Simulation summary

crystal  space group  case  functional  calculated band gap [eV]
cubic La6In2C  Fm-3m, no. 225  pressurized to 3 GPa  optPBE-vdW  0.00